First-principles data

Compound, Symmetry, Case, Functional, Remark, Result
Y2TeSe2, "Immm, no. 71", Se vacancy, r²SCAN+rVV10 with HSE06 band edges, further charges may be stable, emission width at 300 K (hole capture at charge +1) 0.45 eV
Na2AuSb, "Cmcm, no. 63", Te atom occupying a Sb lattice site, DD-RSH-CAM, further charges may be stable, transition level above valence band (+1/0) 0.80 eV; transition level below conduction band (+1/0) 0.00 eV